DFT results

QSGW predicts that CaB<sub>6</sub> (calcium hexaboride) (Pm-3m, #221) has a QSGW direct band gap of 0.93 eV. Experimentally, it has a band gap of 1.0 eV (at X point, approximate, ARPES). QSGW gives Sn<sub>2</sub>TeI<sub>2</sub> (R-3m, #166) a QSGW direct band gap of 1.63 eV. QSGW gives Ta<sub>2</sub>Cd<sub>4</sub>O<sub>9</sub> (P-3c1, #165) a QSGW direct band gap of 5.43 eV. QSGW predicts that AgCuGaAlTe4 (I-4) has a QSGW direct band gap of 2.00 eV.